At the RPA@r2SCAN level, Ta2S5 [Cmmm, orthorhombic] shows a formation enthalpy of -0.7 eV/atom.

At the SCAN level, Nb2B [R3m, rhombohedral] (remark: doubtful: it includes the strain energy of another functional's geometry) shows a formation enthalpy of -0.2 eV/atom.

At the r2SCAN+D3(BJ)-ATM+SOC level, HfZrSn2S8 [C2/m] (remark: doubtful: it includes the strain energy of another functional's geometry) shows a formation enthalpy of -1.2 eV/atom.

At the r2SCAN meta-GGA level, Y4VP2Se [P2/m, monoclinic] shows a formation enthalpy of -1.2 eV/atom.

According to optB88-vdW, Cu2VS4 [P-42m] (remark: doubtful: it includes the strain energy of another functional's geometry) has a formation enthalpy of -0.6 eV/atom.

At the RPA@r2SCAN level, Ta2MoPt [Fm-3m] shows a formation enthalpy of -0.3 eV/atom.

According to MS1, Ti2TaAl3 [P2/m, monoclinic] has a formation enthalpy of -0.4 eV/atom.

According to GGA-PBEsol, RuNi2Zn3 [P4/mmm, tetragonal] has a formation enthalpy of -0.1 eV/atom.

According to DFT-LDA, ordered Ga0.25Al0.75P0.5Sb0.5 [Cm, monoclinic] (remark: doubtful: it includes the strain energy of another functional's geometry) has a formation enthalpy of -0.3 eV/atom.

At the DFT-LDA level, BaO4 [P2/m] shows a formation enthalpy of -1.4 eV/atom.

At the HSE06 hybrid DFT level, Cu2Ga2SeSTe2 [C2] shows a formation enthalpy of -0.5 eV/atom.

According to RPA@r2SCAN, SrPbSe2 [P4/mmm] has a formation enthalpy of -1.5 eV/atom.